Computed values

monoclinic C12H10MnN4O10 [C2/c, no. 15] was studied in r²SCAN+rVV10, where its electron density-of-states effective mass equals 7.8 mₑ, its effective density of states at the conduction band edge at 300 K equals 5.5e+20 cm⁻³, its separation between the lowest conduction band and the next one of the same spin equals 0.00 eV, its hole density-of-states effective mass equals 21 mₑ, its valence band effective density of states Nv at 300 K equals 2.5e+21 cm⁻³ and its energy separation to the next valence band of the same spin equals 0.09 eV.